detailed balance with unit sticking on r2SCAN+rVV10//rev-vdW-DF2 gives adsorbed CH₃CHCH₂ on Mo(321) (remark: the same calculation in rev-vdW-DF2 missed its lab check on binding energies) a desorption rate constant at 200 °C, log10(k/s⁻¹) of -4.3, a desorption rate constant at 300 °C, log10(k/s⁻¹) of -0.5 and a desorption rate constant at 400 °C, log10(k/s⁻¹) of 2.1. RPBE//rev-vdW-DF2 gives HF adsorbed on Ru(0001) precovered with 9.8 F per nm² (1.02 nm² cell) (remark: the same calculation in rev-vdW-DF2 missed its lab check on clean surfaces; an adsorbed state may be short-lived; it binds differently on the clean surface) a coverage-induced change in adsorption energy from the clean surface (positive if weaker) of -0.29 eV. LC-ωPBE-D3(BJ)/SMD//B3LYP-D4 gives the aqueous cleavage of the B-N bond of B(OH)2-NHBH2 (a cluster model of boron nitride) by H3PO4 (1 M etchant, 3 more waters treated explicitly, associative channel) (remark: this method missed its lab check) a Gibbs free energy of the reactant complex relative to the separated reactants at 25 °C of 25.8 kJ mol⁻¹, a ΔG_TS1 relative to the sum of the isolated reactants (B–O bond making, T = 25 °C) of 56.7 kJ mol⁻¹, a Gibbs energy change from the separated reactants to the first intermediate (adduct) at 25 °C of 44.5 kJ mol⁻¹, a ΔG of TS2 vs. separated reactants (H transfer, 25 °C) of 45.7 kJ mol⁻¹, a relative Gibbs energy of the adduct INT2 (25 °C, separated reactants as zero) of 45.8 kJ mol⁻¹ and a relative free energy of TS3 (4 H transfers, 25 °C, isolated reactants = 0) of 80.1 kJ mol⁻¹. PBEsol ΔSCF on r2SCAN geometries predicts that a substitutional Zr impurity at the Y site in C-type Y₂O₃ (charge +1, on the Y site with 6 O at 2.25 to 2.33 Å, atom: O with 1 Zr at 2.11 Å and 3 Y at 2.32 to 2.39 Å, 2.1 Å from the defect) (remark: such values missed their lab check) has an O 1s core-level shift relative to the perfect crystal of 0.57 eV.